{"compound": "diamond (carbon)", "system": "S–S defect pair (S_C–S_C), Cs-symmetric defect, net charge -1", "method": "RPBE at r2SCAN's lattice", "mean distance from S to 2 C neighbours (for the defect's S) [Å]": 1.657}